Computed values

## AlAsCo2Y2 [P4mm, #99]
DFT (PBE) results
total magnetic moment per atom: 0.1 μB/atom

## Pb2FeTaO6 [Pmm2], -2% biaxial strain in the (010) plane
DFT (PBEsol) results
remark: not the ground state
total magnetic moment per atom: 0.4 μB/atom

## Co2OTe [P3m1, #156], ε_[11-20] = +3.6%, uniaxial
DFT (PBEsol) results
total magnetic moment per atom: 0.6 μB/atom

## Ge2TiSbTe5 [P3m1], -3% uniaxial strain along [11-20], other dimensions held
rev-vdW-DF2 results
total magnetic moment per atom: 0.1 μB/atom

## BaFe2I2P2 [Immm, #71], magnetic ordering: ferromagnetic
DFT (r2SCAN) results
total magnetic moment per atom: 0.4 μB/atom

## Co3Fe2Pt3 [P-4m2, #115], ε_[001] = +2.4%, uniaxial
DFT (PBE) results
total magnetic moment per atom: 1.5 μB/atom

## cubic AlO4V2, initial structure: Imma
DFT (PBEsol) results
remark: not the ground state
total magnetic moment per atom: 0.2 μB/atom

## Ta2V3C5 [P-6m2], on the lattice of Ta2Nb3C5
DFT (PBEsol) results
total magnetic moment per atom: 0.3 μB/atom

## Co7Fe2Ni [P3m1, #156]
DFT (r2SCAN) results
total magnetic moment per atom: 1.9 μB/atom

## Co7Mn [P4/mmm, #123], +1% equibiaxial strain in (001)
DFT (PBEsol) results
total magnetic moment per atom: 1.9 μB/atom

## Sc3V3Tl2C2 [P-4m2], +0.5% biaxial strain in the (110) plane
DFT (PBE) results
total magnetic moment per atom: 0.3 μB/atom

## Co4Cu3FeMn4Ni4 [I4mm, #107]
BLYP results
total magnetic moment per atom: 1.4 μB/atom